Simulation summary

## LaFeSi (P4/nmm, no. 129), -1.5% biaxial strain in the (100) plane
MN15-L results
D(E) averaged from about 0.2 eV below to about 0.2 eV above EF: 0.889 states/eV per atom

## Ru3In2B2 (Cmmm)
r2SCAN results
mean atomic volume: 13 Å3/atom